{"formula": "amorphous Ti72Al18O10", "case": "melt-quenched", "xc": "DFT (PBEsol)", "remark": "a learned potential made the glass", "DOS(EF) [states/(eV atom)]": 1.0}
{"formula": "TiSi2", "sg": "#70", "case": "randomly placed Pd atoms on Ti sites, 36% of Ti sites, equivalent to 11.9 per 100 total lattice sites", "xc": "DFT (PBEsol)", "Fermi-level DOS per atom [states/(eV atom)]": 0.36}
{"formula": "Ru", "sg": "#194", "case": "randomly placed Hf atoms on Ru sites, N_defects/N_sites = 12.0/100", "xc": "DFT (PBEsol)", "Fermi-level DOS per atom [states/(eV atom)]": 0.85}
{"formula": "RuSi", "sg": "Pm-3m", "case": "free-standing 0.87 nm diameter [111] nanowire, 24 atoms per repeat, as Ru12Si12", "xc": "PBEsol on rescaled r2SCAN geometries", "Fermi-level DOS per atom [states/(eV atom)]": 0.716}
{"formula": "IrAl", "sg": "Pm-3m", "case": "randomly placed Mg atoms on Al sites, 11.8 per 100 lattice sites, or 24% of the Al sites", "xc": "r2SCAN on PBEsol geometries", "Fermi-level DOS per atom [states/(eV atom)]": 0.12}
{"formula": "Ru2Si", "sg": "#62", "case": "free-standing 0.61 nm diameter [010] nanowire, modeled as a periodic Ru6Si3 cell of 9 atoms", "xc": "DFT (r2SCAN)", "remark": "magnetic here, unlike the bulk, perhaps spuriously; a lower magnetic state may have been missed", "Fermi-level DOS per atom [states/(eV atom)]": 0.406}
{"formula": "W", "sg": "Im-3m", "case": "randomly placed S atoms on W sites, 3.0 per 100 lattice sites", "xc": "r2SCAN on PBEsol geometries", "Fermi-level DOS per atom [states/(eV atom)]": 0.42}
{"formula": "NiAl", "sg": "Pm-3m", "case": "randomly placed Mo atoms on Ni sites, 6.1 per 100 lattice sites, or 12% of the Ni sites", "xc": "LDA on PBEsol geometries", "Fermi-level DOS per atom [states/(eV atom)]": 0.45}
{"formula": "TiN", "sg": "#225", "case": "randomly placed Mo atoms on Ti sites, 6% of Ti sites, equivalent to 2.9 per 100 total lattice sites", "xc": "LDA on PBEsol geometries", "Fermi-level DOS per atom [states/(eV atom)]": 0.40}
{"formula": "Al3Hf", "sg": "#139", "case": "free-standing 0.45 nm thick (101) film, D0₂₂ structure, 5 atomic layers, Al-terminated on both faces with the cut 0.90 Å above the next Al layer", "xc": "PBEsol + non-self-consistent spin-orbit coupling on rescaled r2SCAN geometries", "Fermi-level DOS per atom [states/(eV atom)]": 0.553}
{"formula": "PtAl2", "sg": "#225", "case": "free-standing 0.47 nm diameter [100] nanowire, modeled as a periodic Al4Pt2 cell of 6 atoms", "xc": "RPBE on rescaled r2SCAN geometries", "Fermi-level DOS per atom [states/(eV atom)]": 0.448}
{"formula": "Al3Sc", "sg": "#221", "case": "randomly placed Nb atoms on Sc sites, 12% of Sc sites, equivalent to 2.9 per 100 total lattice sites", "xc": "LDA on PBEsol geometries", "Fermi-level DOS per atom [states/(eV atom)]": 0.33}
{"formula": "TaN", "sg": "Fm-3m", "case": "free-standing 1.02 nm diameter [110] nanowire, 24 atoms per repeat, as Ta12N12", "xc": "RPBE on rescaled r2SCAN geometries", "Fermi-level DOS per atom [states/(eV atom)]": 0.180}
{"formula": "TaSi2", "sg": "#180", "case": "free-standing 0.45 nm diameter [10-10] nanowire, modeled as a periodic Ta3Si6 cell of 9 atoms", "xc": "DFT (r2SCAN)", "remark": "partly reconstructed from the ideal cut", "Fermi-level DOS per atom [states/(eV atom)]": 0.481}